Computed values

Compound, Theory, Remark, Result
hexagonal Hf5Al3N(10-10) contact on orthorhombic P(010), r2SCAN+rVV10 with HSE06 band edges, this method failed a lab check: a barrier's change between two metals on one substrate, n-type Schottky barrier height 0.257 eV; p-type Schottky barrier height 0.136 eV
Ir2Si/Ge(111) interface, r2SCAN with HSE06 band edges, -, n-type Schottky barrier height 0.625 eV; p-type Schottky barrier height 0.0277 eV
HfSe2 monolayer contacted by W(110), r2SCAN+rVV10 with HSE06 band edges, "this method failed a lab check: a barrier's change between two contacts, against spectra", n-type Schottky barrier height 0.250 eV; p-type Schottky barrier height 0.886 eV
Ir(111) coating on CaZrO3(001), r2SCAN+rVV10 with HSE06 band edges, -, n-type Schottky barrier height 2.33 eV
I41/amd Sn(110) on Pmn21 Cu2MgSiS4(010), r2SCAN+rVV10 with HSE06 band edges, this method failed a lab check: a barrier's change between two metals on one substrate, n-type Schottky barrier height 1.74 eV; p-type Schottky barrier height 1.37 eV
rhombohedral Bi(01-12) contact on cubic K2SiF6(111), r2SCAN+rVV10 with HSE06 band edges, this method failed a lab check: a barrier's change between two metals on one substrate, n-type Schottky barrier height 4.19 eV; p-type Schottky barrier height 6.01 eV
hexagonal Hf3Al3C5(0001) contact on trigonal AgScSe2(10-10), r2SCAN+rVV10 with HSE06 band edges, this method failed a lab check: a barrier's change between two metals on one substrate, n-type Schottky barrier height 0.504 eV; p-type Schottky barrier height 0.847 eV
tetragonal TiH2(101) contact on monoclinic BiVO4(11-1), r2SCAN+rVV10 with HSE06 band edges, this method failed a lab check: a barrier's change between two metals on one substrate, n-type Schottky barrier height 0.350 eV; p-type Schottky barrier height 2.79 eV
cubic ScS(100) contact on orthorhombic BaGeO3(001), r2SCAN+rVV10 with HSE06 band edges, this method failed a lab check: a barrier's change between two metals on one substrate, n-type Schottky barrier height 0.225 eV; p-type Schottky barrier height 5.28 eV
"Im-3m Ta(110) on I4/mmm Tb2O2Te(102), fit 2", r2SCAN+rVV10 with HSE06 band edges, this method failed a lab check: a barrier's change between two metals on one substrate; 4f levels left out, n-type Schottky barrier height 0.533 eV; p-type Schottky barrier height 1.23 eV
GeSe monolayer contacted by RuO2(110), r2SCAN+rVV10 with HSE06 band edges, "the sheet didn't stay whole; this method failed a lab check: a barrier's change between two contacts, against spectra", n-type Schottky barrier height 1.11 eV; p-type Schottky barrier height 0.761 eV
fcc Au(111) contact on cubic SrN2O6(111), r2SCAN+rVV10 with HSE06 band edges, this method failed a lab check: a barrier's change between two metals on one substrate, n-type Schottky barrier height 0.745 eV; p-type Schottky barrier height 5.04 eV
"orthorhombic ScGe(001) contact on zinc-blende AlSb(110), coincidence cell 2", r2SCAN+rVV10 with HSE06 band edges, this method failed a lab check: a barrier's change between two metals on one substrate, n-type Schottky barrier height 0.873 eV; p-type Schottky barrier height 0.681 eV
delafossite PtCoO2(11-20) contact on tetragonal Zr3GeO8(101), r2SCAN+rVV10 with HSE06 band edges, this method failed a lab check: a barrier's change between two metals on one substrate, n-type Schottky barrier height 2.73 eV; p-type Schottky barrier height 2.98 eV
β-Ta2N(0001) contact on trigonal BaMg2Sb2(0001), r2SCAN+rVV10 with HSE06 band edges, this method failed a lab check: a barrier's change between two metals on one substrate, n-type Schottky barrier height 0.144 eV; p-type Schottky barrier height 1.02 eV
Im-3m K(110) on F-43m GaP(110), r2SCAN+rVV10 with HSE06 band edges, this method failed a lab check: a barrier's change between two metals on one substrate, n-type Schottky barrier height 1.47 eV; p-type Schottky barrier height 0.741 eV